Calculated properties

spinel Fe₂GaO₄; rSCAN; magnetization M 1.29 μB/atom [observed: saturation moment per atom = 0.667 μB (spinel, slowly cooled)]
tetragonal Al₂MnCu [P4/mmm], (110) slab, thickness t = 5.9 Å; PBEsol; γ_surf 1.72 J/m^2
monoclinic Cd₂ZnTe₃ [Pm]; Stillinger-Weber (force field); average volume per atom 32.0 Å3/atom
MgSiN2 [P3m1]; PET-OMAD-S (machine-learned potential); stiffness matrix element C44 64.63 GPa
WMoTe4 [Pmmn], sheet, 2 layers; rev-vdW-DF2; VBM depth below vacuum 4.97 eV
orthorhombic LiMgVO₄ [Cmcm], neutral Vac_V defect, supercell size: 28 atoms; PBEsol; mean radial shift ⟨Δr⟩ of the defect's first neighbours (negative if inward) 0.065 Å; maximum displacement of a host atom from its unrelaxed position 0.409 Å
tetragonal ThSiO₄ [I4₁/amd], (110) slab, thickness t = 5.0 Å; PBEsol; γ_surf 1.14 J/m^2
cubic Li₂AgSn [Fm3̄m], (110) slab, thickness t = 4.5 Å; PBE (remark: doubtful); D(E) averaged from about 0.2 eV below to about 0.2 eV above EF 0.415 states/eV per atom
orthorhombic ordered TaAs₀.₅P₀.₅ [Imm2], (010) slab, thickness t = 5.1 Å; CHGNet 0.3.0 (machine-learned potential); γ_surf 1.57 J/m^2
monoclinic HfPtS₂Se₂ [Pm], neutral V_Hf defect, supercell size: 24 atoms; r2SCAN+D3(BJ); mean radial shift ⟨Δr⟩ of the defect's first neighbours (negative if inward) -0.015 Å; maximum displacement of a host atom from its unrelaxed position 0.328 Å
MoSiC2 [P3m1]; revPBE; D(E) averaged from about 0.4 eV below to about 0.4 eV above EF 0.393 states/eV per atom
YTiGe [P4/nmm], neutral Y vacancy, 24-atom cell, from the pure elements; PBEsol; ΔEf 3.67 eV